Crystal & System & Theory & Remark & Result \\
\hline
non-crystalline SiO$_2$ with 4.1 surface OH groups per square nanometer & reaction Ru(PhEt)(Et-chd) → Ru(PhEt)* + Et-chd (with further changes of bonds; Ru(PhEt)(Et-chd) = (1-ethyl-1,4-cyclohexadiene)(ethylbenzene)ruthenium), lateral cell area 1.45 nm², under 10 Pa of gas & transition-state theory on r²SCAN+rVV10 & this method missed its lab check on sticking probabilities; a higher saddle may lie on the way; a lower path may exist; one patch of a glass that a learned potential made; other bonds change too; the adsorbed and transition states count from slightly different forms of the surface; the adsorbed product is no minimum; the products lie above the transition state; the slab has a lower form & log10 of the net rate per site in s⁻¹, ignoring competing reactions (150 °C) -5.6; log10 of the net rate per site in s⁻¹, ignoring competing reactions (250 °C) -4.9; log10 of the net rate per site in s⁻¹, ignoring competing reactions (350 °C) -4.4; log10 of the net rate per site in s⁻¹, ignoring competing reactions (450 °C) -4.1 \\
NH$_2$/NH-terminated amorphous Si$_3$N$_4$ (4.3 NH$_2$/nm², 4.3 NH/nm²) & reaction [C2F3O2]* + Ru(tmm)(CO)3 → [C2F3O2]Ru(tmm)(CO)2* + CO (Ru(tmm)(CO)3 = tricarbonyl(trimethylenemethane)ruthenium) at a full inhibitor layer of CF3COOH (bound by CF3COOH + NH2* → C2O2F3* + NH3; 3.4 per nm²), lateral cell area 1.16 nm², under 10 Pa of gas & transition-state theory on ωB97M-V//r²SCAN+rVV10 & not checked against measurements; an unconfirmed saddle; its edge-sharing tetrahedra may be unusually reactive; one patch of a glass that a learned potential made; the slab has a lower form; with estimated vibrations & log10 of the net rate per site in s⁻¹, ignoring competing reactions (150 °C) -13.1; log10 of the net rate per site in s⁻¹, ignoring competing reactions (250 °C) -10.6; log10 of the net rate per site in s⁻¹, ignoring competing reactions (350 °C) -8.9 \\